Simulation summary

According to GLLB-SC, cubic strontium difluoride has an electron effective mass of 0.57 m₀.
According to DFT-PBEsol, ordered AlP0.5Sb0.5 [No. 115] has a B0 of 67 GPa.